Calculated properties

Formula; Symmetry; Case; Method; Result
InHgCs2Br6; Fm-3m; under 1.5 GPa; PBE; DOS near EF (about ±0.2 eV) 0.099 states/eV per atom
rock salt titanium(III) nitride; -; biaxial ε∥ = -1.5%, (001) plane; revPBE; "DOS near EF (about ±0.2 eV) 0.410 states/eV per atom; average electron speed at the Fermi level 7.188 10⁵ m/s"